| compound | symmetry | functional | permittivity at 633 nm (ε1) | permittivity at 633 nm (ε2) |
|---|---|---|---|---|
| FeSn2 | Fm-3m | DFT-r2SCAN | 3.2 | 27 |
| Zr₃Pd₇Si₄ | #12 | DFT-r2SCAN | 3.5 | 21 |
| Ag₅Zn₂Ga₅ | #12 | DFT-r2SCAN | -24 | 23 |
| Sc₂Ru₂C₃ | #12 | DFT-r2SCAN | 0.85 | 17 |
| Au₂Zn | #194 | DFT-r2SCAN | -18 | 11 |
| PtIn₅ | #11 | DFT-r2SCAN | -23 | 25 |
| La6P5Se | C2/m | r2SCAN+rVV10 | 9.0 | 6.8 |
| Hf₂PdGa | #38 | DFT-r2SCAN | 0.48 | 18 |